Computed values

According to r2SCAN+rVV10, tantalum(110) [Im3̄m]/alumina(011̄2) [R3̄c], lattice match 4 has a shortest film–substrate distance of 2.09 Å and an interface dipole Δ of 1.66 eV.
At the r2SCAN+rVV10 level, ZrRu(100) [Pm3̄m]/InGaAs₂(100) [P4̄m2] [zincblende (110)], lattice match 4 (remark: this method failed a lab check: work of separation) shows a work of interfacial separation of 2.88 J m⁻².